| Compound | Theory | Remark | Result |
|---|---|---|---|
| elementary step CH$_2$CHCCH$_2$O* + O* → CHCHCCH$_2$O* + OH* on Ru(10$\bar{1}$1) | harmonic transition-state theory on rev-vdW-DF2 | this method missed its lab check on barriers | log10 of the forward rate coefficient in s⁻¹ per surface site at 200 °C, for unit coverages of the reactants 1.1; log10 of the forward rate coefficient in s⁻¹ per surface site at 300 °C, for unit coverages of the reactants 3.3; log10 of the forward rate coefficient in s⁻¹ per surface site at 400 °C, for unit coverages of the reactants 4.8; log10 of the reverse reaction rate per site in s⁻¹ at unit coverages and 300 °C 5.9 |
| Zn(C$_2$H$_5$)$_2$* + MoOF$_4$* → Zn(C$_2$H$_5$)$_2$F* + MoOF$_3$* on Mo(110) | harmonic transition-state theory on rev-vdW-DF2 | this method missed its lab check on barriers; the barrier may be too low, as DFT didn't follow the whole path | log10 of the forward rate coefficient in s⁻¹ per surface site at 200 °C, for unit coverages of the reactants 10.4; log10 of the forward rate coefficient in s⁻¹ per surface site at 300 °C, for unit coverages of the reactants 10.8; log10 of the forward rate coefficient in s⁻¹ per surface site at 400 °C, for unit coverages of the reactants 11.1 |